{"formula": "orthorhombic Ge1 Si3 W2", "sg": "Amm2", "case": "+3% equibiaxial strain in (100), other strain components zero", "xc": "r2SCAN", "calculated band gap Eg [eV]": 0.0}
{"formula": "orthorhombic Hf1 O8 Ti2 W1", "sg": "Cmmm", "xc": "PBEsol", "remark": "doubtful", "ΔEf [eV/atom]": -2.9}